Calculated properties

Ru on a Si site at the Σ5 (310)[001] symmetric tilt grain boundary of CaF2-type NiSi2, solute swapped for a Si atom 1.8 Å from the plane of the boundary, one per 0.92 nm² of boundary area by r2SCAN (remark: not checked against measurements) => energy change on moving the solute from a substitutional site in bulk NiSi2 to the segregation site 0.30 eV